First-principles data

Sc(OH)2Br (C2/m) / r2SCAN+rVV10 / average volume per atom: 14.5 A^3/atom